DFT results

At the BEEF-vdW level, LaCoC2 in Amm2 (remark: doubtful: it includes the strain energy of another functional's geometry) shows a formation enthalpy of -0.31 eV/atom. According to HSE, SrCaNI in R-3m has a formation enthalpy of -1.20 eV/atom. At the r2SCAN+D3(BJ) level, Ge4AsP3Se4 in P1 shows a formation enthalpy of -0.11 eV/atom. At the GGA-PBEsol level, PbSiO4 in P2221 shows a formation enthalpy of -1.65 eV/atom. At the LDA level, Al4AsSe3 in I4/mmm shows a formation enthalpy of -0.49 eV/atom. According to WC, In4AlSb3As2 in Imm2 (remark: doubtful: it includes the strain energy of another functional's geometry) has a formation enthalpy of -0.14 eV/atom. At the PET-MAD-S 1.6 (machine-learned potential) level, BaMgGaSn2 in I-4m2 shows a formation enthalpy of -0.49 eV/atom. At the PET-OMat-S (machine-learned potential) level, Hg5ZnS5Te in Cm shows a formation enthalpy of -0.16 eV/atom. At the LDA level, Zr3Si in Pm-3n shows a formation enthalpy of -0.42 eV/atom. In the lab, Zr3Si (P42/n) shows a formation enthalpy of -52 kcal/mol (single crystal, 298.15 K). According to BLYP, K2PdS2 in Cmc2_1 (remark: doubtful: it includes the strain energy of another functional's geometry) has a formation enthalpy of -0.95 eV/atom. According to r²SCAN, Ti2AuNi3Al2 in P-4m2 has a formation enthalpy of -0.56 eV/atom. At the BLYP level, ordered Cd0.6Zn0.4S in I-4m2 (remark: doubtful: it includes the strain energy of another functional's geometry) shows a formation enthalpy of -0.72 eV/atom. According to GGA-PBEsol, RbMg4P2As in P4/mmm has a formation enthalpy of -0.63 eV/atom. At the r2SCAN+D3(BJ) level, HfTi3S3Se5 in P3m1 shows a formation enthalpy of -1.47 eV/atom. According to rVV10, ZrSn3S8 in R-3m has a formation enthalpy of -0.74 eV/atom. According to MACE-MPA-0 (machine-learned potential), Ag2Cu2TiS4 in I-42m has a formation enthalpy of -0.56 eV/atom. According to r2SCAN+SOC, Au3Zn2Al in Cmmm has a formation enthalpy of -0.26 eV/atom. At the PET-OMAD-S (machine-learned potential) level, In5AlN6 in Pmm2 shows a formation enthalpy of -0.22 eV/atom. According to HSE, YMnSi in P4/nmm (remark: doubtful) has a formation enthalpy of -0.62 eV/atom. At the HSE level, BaMgAu2Al2 in P-3m1 shows a formation enthalpy of -0.59 eV/atom. At the PET-OMat-S (machine-learned potential) level, magnesium germanium nitride in I-42d shows a formation enthalpy of -0.61 eV/atom. According to MS2, Ga3Al3N4As2 in P3m1 (remark: doubtful: it includes the strain energy of another functional's geometry) has a formation enthalpy of -0.39 eV/atom. At the MS-PBEl level, Hg5Cu in P4/mmm (remark: doubtful: it includes the strain energy of another functional's geometry) shows a formation enthalpy of 0.09 eV/atom. At the rMS-RPBEl level, D0a TaNi3 (remark: doubtful: it includes the strain energy of another functional's geometry) shows a formation enthalpy of -0.35 eV/atom. At the HSE level, Zr3In in Pm-3n (remark: doubtful: it includes the strain energy of another functional's geometry) shows a formation enthalpy of -0.25 eV/atom. According to HSE, AlVO4 in F-43m has a formation enthalpy of -2.78 eV/atom. At the GGA-PBEsol level, Cs3O4F in I4/mmm shows a formation enthalpy of -1.28 eV/atom. At the vdW-DF2 level, stannite-type Cu2ZnGeTe4 shows a formation enthalpy of -0.22 eV/atom. According to AM05, ordered Nb2.5Ta0.5Ir in P-4m2 (remark: doubtful: it includes the strain energy of another functional's geometry) has a formation enthalpy of -0.43 eV/atom. According to LDA, CdHg4S2Se3 in Imm2 has a formation enthalpy of -0.29 eV/atom. At the PET-OMat-S (machine-learned potential) level, CsK3BeBi2 in R3m shows a formation enthalpy of -0.24 eV/atom. At the MS0 level, Zn2HgSnS4 in Pmm2 (remark: doubtful: it includes the strain energy of another functional's geometry) shows a formation enthalpy of -0.28 eV/atom.